DFT results

- InBaO3 in Pm-3m, #221, neutral vacancy on the barium sublattice, 35 atoms/cell: optPBE-vdW density of states within about 0.4 eV of the Fermi level 1.073 states/eV per atom
- BeZnS2 in Pmn21, (010) surface, 21.7 Å film: DFT-PBEsol electron affinity 3.31 eV
- Fe2Tb2CSi2 (010) surface in C2/m, #12, 3.9 Å thick film: DFT-PBEsol surface energy 2.33 J/m2
- Sc2WBiO8 in Cmmm, N substituting for O (next to 2 Sc and 1 W), 1 in 16: mBEEF (remark: doubtful: it includes the strain energy of another functional's geometry) substitution energy 5.11 eV
- Ba4As2ClI in P2/m: DD-r2SCANH calculated widest gap near the Fermi level 2.283 eV, calculated gap between filled and empty levels 2.283 eV
- ZrTl4S4 in C2/m, #12, oxygen replacing sulfur (2-fold site), 1 out of 12: DD-RSH-CAM+SOC calculated widest gap near the Fermi level 1.632 eV, calculated gap between filled and empty levels 1.632 eV
- RbLiRuF6 in P312, (11-20) surface, 7.9 Å film: hybrid DFT (HSE06) largest spin moment on one atom 2.144 μB
- AlWO4 (100) surface in Cmmm, #65, 15.9 Å thick film: SCAN+rVV10 density of states within about 0.2 eV of the Fermi level 0.100 states/eV per atom
- Ni3Si in I4/mmm, (100) surface, 8.7 Å film: DFT-PBEsol density of states within about 0.2 eV of the Fermi level 1.089 states/eV per atom
- HfGeO4 in C2/c, #15, bismuth replacing hafnium, 1 out of 4: hybrid DFT (HSE06) (remark: doubtful: the moment doesn't fit the electron count, so bands are partly filled on this k-mesh) calculated widest gap near the Fermi level 3.774 eV, calculated gap between filled and empty levels 0.000 eV, net spin moment of the cell 0.753 μB, largest spin moment on one atom 0.181 μB
- Ba2Pt6GaAs in R-3m, (11-20) surface, 6.7 Å film: DFT (r2SCAN) calculated band gap 0.00 eV
- Sn5AgSb4 in Fmmm, #69, indium replacing tin (next to 1 Ag and 5 Sb), 1 out of 15: BEEF-vdW (remark: doubtful: it includes the strain energy of another functional's geometry) substitution energy -0.02 eV
- ScTiP in P4/nmm, neutral Ti-on-P antisite, 48-atom cell, from the pure elements: MACE-MPA-0 (machine-learned potential) formation energy 5.35 eV
- LaIrSbO6 in P312, (11-20) surface, 7.9 Å film: hybrid DFT (HSE06) magnetic moment 0.11 μB/atom
- Ga3RhIr2Zr3 in P-62m, #189: HISS density of states within about 0.2 eV of the Fermi level 0.384 states/eV per atom
- BiAuSr (11-20) surface in P-6m2, #187, 11.9 Å thick film: r2SCAN+D3(BJ)-ATM surface energy 0.72 J/m2
- CuNiRhTa in I-4m2, #119: hybrid DFT (HSE06) (remark: doubtful: it includes the strain energy of another functional's geometry) formation energy -0.40 eV/atom
- CuPdLa2O6, film, in (11-20) orientation,, film thickness ~8 Å: hybrid DFT (HSE06) (remark: doubtful) ionization potential 6.20 eV
- N2S3Cl2 in P2_1, #4, two-dimensional crystal, 2L: rVV10 (remark: doubtful) electron affinity 4.86 eV
- Ag2MgTeSe4 in Imma, #74, lithium replacing magnesium, 1 out of 4: DFT-PBEsol density of states within about 0.4 eV of the Fermi level 0.365 states/eV per atom
- NiPS (001) surface in P2_1/c, #14, 10.9 Å thick film: DFT-PBEsol density of states within about 0.2 eV of the Fermi level 0.476 states/eV per atom
- Ba3Se2Po in P-3m1, #164: hybrid DFT (HSE06) volume 39.5 Å³/atom
- SnFe2Sr3O9 in P-3, #147, neutral vacancy on the strontium sublattice (site 1 of 2), 45 atoms/cell: TASK density of states within about 0.4 eV of the Fermi level 0.320 states/eV per atom, spin polarisation near the Fermi level 18.96 %, net spin moment of the cell 22.83 μB, largest spin moment on one atom 3.505 μB
- VTiO4 (110) surface in I4_1md, #109, 11.4 Å thick film: DFT (r2SCAN) electron affinity 5.62 eV
- Ni4Rh3PdAs2P2 in I4mm, #107: DFT-PBEsol bulk modulus 219 GPa
- Hf4C3N in P4/mmm: DFT-PBEsol elastic constant C33 550.3 GPa, elastic constant C44 187.8 GPa, Poisson's ratio (Hill average) 0.191, longitudinal speed of sound in a polycrystal 6.319 km/s, transverse speed of sound in a polycrystal 3.908 km/s, elastic Debye temperature 559.9 K
- ordered PtSe0.75S0.25 in Pm-3m, #221: DFT-PBEsol formation energy -0.02 eV/atom
- Ru3Ta (0001) surface in P6_3/mmc, #194, 6.5 Å thick film: r2SCAN+D3(BJ)-ATM surface energy 2.76 J/m2
- Ir2Ta3Zr3 in R32, #155: DFT (r2SCAN) density of states within about 0.4 eV of the Fermi level 0.770 states/eV per atom, energy of mixing from Zr3Ir and Ta3Ir in the Pm-3n structure 57.42 meV/atom
- Ga3NPAs in Cm, #8, antimony replacing arsenic (site 1 of 2), 1 out of 6: hybrid DFT (HSE06) density of states within about 0.4 eV of the Fermi level 0.017 states/eV per atom
- Mg4Au2In in R-3m, (10-11) surface, 11.9 Å film: DFT-PBEsol surface energy 0.90 J/m2
- Pt2AuTe3 in P-3m1, S substituting for Te, 1 in 18: DFT-PBEsol substitution energy -0.04 eV